With HSE06 hybrid DFT, we obtain for CrCoF6 (R-3) a largest spin moment on one atom of 3.311 μB. Calculations on monoclinic Ba2Zn2Ge (C2/c) (constrained to the Ba2Zn2Sn lattice) with HSE06 hybrid DFT yield a calculated band gap of 0.0 eV. Calculations on TiPtTe4 (P2/m) (at 2 GPa) with r²SCAN+D3(BJ) yield a lattice constant a of 5.841 Å, a lattice constant b of 3.915 Å, a lattice constant c of 6.708 Å, a density of 8.157 g/cm³, a mean distance to the nearest neighbour of 2.708 Å and a shortest distance from Ti to its first shell of neighbours of 2.727 Å. Calculations on C22H4F8O2 (P-1) (at 2 GPa) with r²SCAN+D3(BJ) (remark: doubtful: two programs disagree under rVV10) yield a change in volume of -9.048 %. With TM, we obtain for triclinic C20H28Se4 (P-1) a calculated smallest direct gap of 1.127 eV. Calculations on C6Br3I3 (C2/c) with SevenNet-l3i5+D3(BJ) (machine-learned potential) yield an energy of formation of 0.1 eV per atom. With optB88-vdW, we obtain for orthorhombic Ag3ZrSe4 (Amm2) (remark: doubtful: it includes the strain energy of another functional's geometry) an energy relative to the Fmm2 order of 28.27 meV/atom. With AM05, we obtain for hexagonal LaPdIn (P-6m2) a volume of 24 Å³ per atom. Calculations on monoclinic Ni2Cu4Al (C2/m) with DFT-LDA yield a density of states within about 0.2 eV of the Fermi level of 0.483 states/eV per atom. With HSE06 hybrid DFT, we obtain for rhombohedral LaSc3O6 (R-3) a volume of 14 Å³ per atom. Calculations on Hf5TaAlC3 (P3m1) with r2SCAN meta-GGA yield a density of 11.64 g/cm³, a mean distance to the nearest neighbour of 2.349 Å, a lattice constant a of 3.217 Å, a lattice constant c of 18.09 Å and a mean distance from the Al site to its 6 nearest neighbours of 2.967 Å. Calculations on trigonal Sn6SiC (P3m1) with r2SCAN meta-GGA yield a density of 5.516 g/cm³, a mean distance to the nearest neighbour of 2.524 Å, a lattice constant a of 4.279 Å, a lattice constant c of 14.29 Å and a mean distance from the Sn site to its first shell of neighbours of 2.680 Å. With r2SCAN meta-GGA, we obtain for tetragonal LaCo2B2 (I4/mmm) (uniaxial [001] strain of +3%) a lattice constant a of 3.561 Å, a lattice constant c of 10.56 Å, a density of 6.901 g/cm³, a mean distance to the nearest neighbour of 2.196 Å, a shortest distance from B to its first shell of neighbours of 1.972 Å and a longest distance from B to its first shell of neighbours of 1.972 Å. Experimentally, unstrained LaCo2B2 (I4/mmm) has a = 3.619 Å (298 K). Calculations on monoclinic NiTlSe (C2/m) with r2SCAN meta-GGA yield a volume of 22 Å³ per atom. With PET-OMAD-S (machine-learned potential), we obtain for tetragonal Sc5In4Tl (P4/mmm) an energy of formation of -0.5 eV per atom. With r2SCAN meta-GGA, we obtain for orthorhombic InGaTe2 (I222) a longest distance from Ga to its first shell of neighbours of 3.657 Å.